First-principles data

CaZn2TcN4 [Pmn2_1, orthorhombic] | r2SCAN shifted to the HSE06 gap | calculated absorption onset relative to the band gap 0.07 eV | direct absorption edge (α = 10 μm⁻¹) 1.56 eV | α_dir(589 nm) 19 per μm | photovoltaic efficiency limit of a 0.5 μm film from direct optical transitions 28.5 %
Y3PdZn8 [R3m, rhombohedral] | r2SCAN | interband ε_2 at 0.5 eV 69 | interband ε_2 at 0.75 eV 63 | interband ε_2 at 1 eV 48 | interband ε_2 at 1.25 eV 35 | interband ε_2 at 1.5 eV 24 | interband ε_2 at 2 eV 19